Simulation summary

Task: estimate the DFT-PBEsol result for Zr2HfN3 (P-3m1, #164).
Answer: formation energy -1.9 eV/atom

Task: estimate the PET-OMat-S (machine-learned potential) result for Mn6GaBi (P-6m2, #187) (remark: without LO-TO splitting).
Answer: highest zone-center phonon frequency 265 cm-1

Q: What does DFT-HSE06 give for a two-dimensional crystal of ordered Hf0.5Zr0.5Se0.75S1.25?
A: The theoretical band gap is 1.5 eV.

Q: What does PBE+U give for Pb3ZrTi2O9 (P4mm, #99) (+1.5% biaxial strain in the (001) plane)?
A: The mean electron effective mass is 1.05 m_e.

Task: estimate the DFT-PBE result for a two-dimensional crystal of ordered In0.5AlGa0.5Se3 (remark: doubtful).
Answer: electron affinity 5.3 eV

Task: estimate the DFT-PBEsol result for Gd2TiAlO6 (Fm-3m, #225).
Answer: density 7.429 g/cm³, mean distance to the nearest neighbour 2.025 Å, lattice constant a 7.571 Å and mean distance from the Gd site to its 12 nearest neighbours 2.677 Å

Q: What does DFT-PBE give for V2AlC MAX phase (P63/mmc) (+1% uniaxial strain along [0001])?
A: The density of states within about 0.2 eV of the Fermi level is 0.562 states/eV per atom.

Q: What does GFN1-xTB (tight binding) give for ordered Si0.5Ge0.5 (P63mc, #186) (-3% biaxial strain in the (0001) plane)?
A: The energy relative to the unstrained cell is 23.19 meV/atom and the mean in-plane stress, positive in tension is -5.579 GPa.